Computed values

amorphous SiO2 with 4.1 OH per nm², band of the skeletal bend at CH bonded to two C and Ru (mixed with the bend of CH bonded to two C and Ru; skeletal bend at Ru bonded to five C and two O; one mode per cell) at the reacting site before the step O-H* + O-Ru(C5H5)* → (O)2Ru* + CpH (earlier: RuCp2 binds at O-H and loses Cp as CpH), 1.5 nm² cell by DFT (PBEsol) (remark: such values missed their lab check in r2SCAN+rVV10; one small patch, and a learned potential made the glass) → harmonic wavenumber 796 cm⁻¹
β-Si3N4(0001) covered with NH2 (6.0 nm⁻²) and NH (6.0 nm⁻²), band of the symmetric C-H stretch of CH2 bonded to C and Ru (2 modes per cell) at the reacting site after the step Ru(dmbd)(CO)3 → Ru(dmbd)(CO)2* + CO (dmbd = 2,3-dimethylbutadiene), computational cell 1.5 nm² in area by r²SCAN+rVV10 (remark: such values missed their lab check in r2SCAN+rVV10; the product may have lower forms) → harmonic vibrational frequency (intensity-weighted average) 3081 cm⁻¹, anharmonic frequency (Morse estimate) 2951 cm⁻¹, harmonic wavenumber with deuterium substituted for hydrogen 2238 cm⁻¹
Si(110) surface with all other sites capped by H, band of the Ge-H stretch of GeH bonded to Ge and two Si (one mode per cell) at the reacting site after the step AsH3(g) → AsH2* + H* (at two bonded surface atoms (bare Ge and bare Ge)), computational cell 1.3 nm² in area by rev-vdW-DF2 (remark: the product may have lower forms) → harmonic wavenumber 1969 cm⁻¹
amorphous InGaZnO4 with 6.9 OH per nm², band of the W-F stretch of F bonded to W (mixed with the bend of OH bonded to two Zn; the lower in wavenumber of 2 such; 2 modes per cell) at the reacting site after the step O-H* + WF6 → O-WF5* + HF, 1.2 nm² cell by DFT (PBEsol) (remark: such values missed their lab check in r2SCAN+rVV10; one small patch, and a learned potential made the glass; the product may have lower forms) → harmonic vibrational frequency (intensity-weighted average) 644 cm⁻¹
bare Ru(0001), band of the C-C stretch of CH3 bonded to C (mixed with the symmetric N-C stretch of CH bonded to two C and N; Ru-N stretch of N bonded to two C and Ru; the 4th highest in wavenumber of 4 such; one mode per cell) at the reacting site after the step SiH3(NiPr2) → SiH3* + NiPr2*, 1.0 nm² cell by rev-vdW-DF2 (remark: such values missed their lab check in r2SCAN+rVV10; the product may have lower forms) → harmonic wavenumber 761 cm⁻¹
HfO2 (Pca21), C on O's site next to Si on Hf's site, charge -2, at a 4-fold site of O, C1 symmetry, local vibrational mode: the 2nd highest of 2 by RPBE at r²SCAN's lattice (remark: its lab check passed, but had no case like this; may lie within the host's longitudinal optical band) → harmonic wavenumber 787 cm⁻¹